Computed values

When interstitial Ta at the perfect screw dislocation in Si (Fd-3m) (Burgers vector 1/2⟨110⟩, line along ⟨110⟩, core structure: glide set, reconstructed with a double period, one defect per 15.4 Å of line) is calculated with HSE06 on r2SCAN geometries (remark: the same calculation in r2SCAN missed its lab check), the binding energy to the dislocation (positive if they attract, charge 0) is 1.36 eV, the binding energy to the dislocation (positive if they attract, charge +1) is 1.20 eV and the binding energy to the dislocation (positive if they attract, charge -1) is 1.61 eV.